Calculated properties

DFT-r2SCAN predicts that Zr2TiNi2Pd2As4 [Pm] has a 4d orbital population per Zr atom (occupied states) of 3.1, a normalized first moment of the occupied Zr 4d projected density of states about EF of -3.02 eV, a 3d orbital population per Ti atom (occupied states) of 3.0, a normalized first moment of the occupied Ti 3d projected density of states about EF of -2.30 eV, a 3d orbital population per Ni atom (occupied states) of 8.9 and a normalized first moment of the occupied Ni 3d projected density of states about EF of -2.13 eV.
DFT-r2SCAN gives Pd2AgAl [P4/mmm] a 4d orbital population per Pd atom (occupied states) of 9.4, a normalized first moment of the occupied Pd 4d projected density of states about EF of -3.39 eV, a 4d orbital population per Ag atom (occupied states) of 9.9, a normalized first moment of the occupied Ag 4d projected density of states about EF of -4.45 eV, a 3p orbital population per Al atom (occupied states) of 2.1 and a normalized first moment of the occupied Al 3p projected density of states about EF of -4.29 eV.
r2SCAN+rVV10 gives Y4GeBi2 [I-42d] a DOS at the Fermi level of 0.35 per eV per atom.
DFT-r2SCAN gives CsBrF2 [R-3m] a DOS effective mass md* of the conduction band of 1.4 m₀, a conduction-band effective DOS at room temperature of 4.1e+19 cm⁻³, an energy difference between the first and second conduction bands of 2.63 eV, a mh* of 7.7 m₀, a m*_DOS,h of 10 m₀ and a 300 K effective density of valence-band states NV of 8.4e+20 cm⁻³.
DFT-r2SCAN predicts that Y6AlS5 [C2/m] has a bulk modulus K of 84 GPa.
DFT-HSE06 gives Fe3TeO8 [P2] a maximum magnitude of the atomic-sphere moment μ(Fe) of 4.01 μB and a maximum magnitude of the atomic-sphere moment μ(O) of 0.12 μB.
DFT-r2SCAN gives NaCa2PuO6 [P2_1/c] a net magnetic moment μ of 0.10 μB per atom.
DFT-r2SCAN gives Yb2Cu(BO3)2 [C2/m] an average Yb Bader charge of 1.91 e, an average Cu Bader charge of 0.78 e, an average B Bader charge of 2.39 e and an average O Bader charge of -1.56 e.
r2SCAN shifted to the HSE06 gap gives PbYbF5 [C2/c] a long-wavelength index of refraction of 1.62, a clamped-ion dielectric permittivity ε(∞) of 2.61, an optical constant n at 589 nm of 1.63, a double refraction at long wavelengths of 0.016, an optical birefringence at 589 nm of 0.017 and an Abbe no. of 91.
DFT-r2SCAN gives K3PtF7 [P4/mbm] an electronic band gap at the r2SCAN level without SOC of 3.29 eV.
r2SCAN+rVV10 gives Th6PSe3S2 [C2/m] a dip position in the reflection spectrum of 410 nm and a reflectance at the dip minimum of 15 %.
DFT-r2SCAN gives CePaN2Te [I4mm] a main component Vzz of the EFG tensor at N of 1.10 ×10²¹ V/m², an asymmetry parameter η of the N EFG tensor of 0.80, a magnitude of the N quadrupole coupling constant of 0.544 MHz, a N NQR frequency ν_NQR (highest line) of 0.517 MHz, a main component Vzz of the EFG tensor at Te of 0.44 ×10²¹ V/m² and an asymmetry parameter η of the Te EFG tensor of 0.42.
r2SCAN+U gives TlVCl2F [P4/mmm] a 3p orbital population per Cl atom (occupied states) of 5.5, an occupied Cl 3p band centre relative to the VBM of -4.08 eV, a 2p orbital population per F atom (occupied states) of 5.7 and an occupied F 2p band centre relative to the VBM of -5.01 eV.
DFT-r2SCAN gives Y3HfZr2N6 [C2/m] a magnitude of the Zr quadrupole coupling constant of 5.22 MHz and a Zr NQR frequency ν_NQR (highest line) of 1.56 MHz.
DFT-r2SCAN gives Hf6TaSn [Pm-3] a mean atomic volume of 21.5 Å3/atom.
DFT-r2SCAN gives KBa2ReN4 [P2_1] a b-axis electron effective mass of 0.80 m₀, a conduction-band effective mass at 12° from the c axis of 1.2 m₀ and an electron effective mass at 12° from the normal to the bc plane of 3.9 m₀.
r2SCAN+rVV10 predicts that Cs2TaNiSe4 [C2/c] has a size of the spin moment per nickel atom with spin-orbit interaction included of 0.85 μB and a net spin moment with SOC of 1.00 μB per formula unit.
r2SCAN shifted to the HSE06 gap gives ZnScInS3 [Cmcm] a long-wavelength index of refraction of 2.68, a clamped-ion dielectric permittivity ε(∞) of 7.19, an optical constant n at 589 nm of 2.93, a double refraction at long wavelengths of 0.027, an optical birefringence at 589 nm of 0.048 and a photon energy at which the direct absorption coefficient reaches 1 μm⁻¹ of 2.64 eV.
r2SCAN + SOC gives CaSbF5 [Pbcm] a hole-band spin splitting of 0.00 meV, a valence-band spin-splitting coefficient α of 0.00 eV Å, a CB spin splitting of 0.00 meV and a conduction-band spin-splitting constant α of 0.00 eV Å.
r2SCAN+rVV10 gives CsPaH2Cl8 [P-1] an elastic constant C24 of 0.7 GPa, an elastic constant C25 of -2.1 GPa, an elastic constant C26 of 0.1 GPa, an elastic constant C34 of -0.7 GPa, an elastic constant C35 of 3.1 GPa and an elastic constant C36 of 1.6 GPa.
DFT-r2SCAN gives RbUSbO6 [Imma] a mean atomic volume of 17.2 Å3/atom.
DFT-r2SCAN predicts that MgHfN2 [R-3m] has a B/G of 1.37, a longitudinal sound velocity vL of 6.75 km s⁻¹, a transverse wave speed cT of 4.11 km s⁻¹, a vm of 4.53 km s⁻¹, a Debye temperature θD of 603 K and a theoretical minimum κL of 1.7 W/(m K).
r2SCAN+rVV10 predicts that HgSiTe3 [C2/m] has an average Bader volume per Hg atom of 29.0 Å³, an average Bader volume per Si atom of 15.9 Å³ and an average Bader volume per Te atom of 40.3 Å³.
r2SCAN+U+rVV10 predicts that MnO2 [P6_3mc] has a net magnetic moment μ of 1.00 μB per atom.
DFT-r2SCAN predicts that ZnScInO4 [Imma] has a hole effective mass along [010] of 2.4 m₀, a hole effective mass along [100] of 5.0 m₀ and a hole eff. mass (c direction) of 5.2 m₀.
DFT-r2SCAN predicts that Gd6Zn23 [Fm-3m] has a 5d orbital population per Gd atom (occupied states) of 2.9, a normalized first moment of the occupied Gd 5d projected density of states about EF of -1.98 eV, a 4f orbital population per Gd atom (occupied states) of 7.0, a normalized first moment of the occupied Gd 4f projected density of states about EF of -5.39 eV, a 3d orbital population per Zn atom (occupied states) of 10 and a normalized first moment of the occupied Zn 3d projected density of states about EF of -7.60 eV.
DFT-r2SCAN predicts that MnCoGa2 [P4/mmm] has a formation energy of -0.18 eV/atom.
DFT-r2SCAN predicts that Nb6PtAg [Pm-3] has a ħω_p of 3.33 eV, a vF,rms of 2.49 ×10⁵ m/s and a product of resistivity and mean free path of 12.2 ×10⁻¹⁶ Ω m².
DFT-r2SCAN predicts that Mg3Ir2Cu [Cmmm] has an average Mg Bader charge of 1.60 e, an average Ir Bader charge of -2.03 e and an average Cu Bader charge of -0.75 e.
DFT-r2SCAN predicts that MnZn3 [P6_3/mmc] has an average Bader volume per Mn atom of 12.8 Å³ and an average Bader volume per Zn atom of 14.4 Å³.
DFT-r2SCAN gives the Mössbauer signal from 99Ru nuclei in Hf3Ru [Immm] a Ru Mössbauer isomer shift with respect to ruthenium metal of 0.01 mm/s, a Ru quadrupole coupling constant of -0.32 mm/s, a main component Vzz of the EFG tensor at Ru of -4.14 ×10²¹ V/m² and an asymmetry parameter η of the Ru EFG tensor of 0.52.
DFT-r2SCAN predicts that La5Al2Sn [I4/mcm] has a ħω_p of 1.74 eV, a vF,rms of 2.24 ×10⁵ m/s, a product of resistivity and mean free path of 39.1 ×10⁻¹⁶ Ω m², a minimum unscreened plasma frequency of 1.68 eV, an ωp,max of 1.84 eV and a product of bulk resistivity and mean free path (ρ0λ) along the optimal axis of 35.4 ×10⁻¹⁶ Ω m².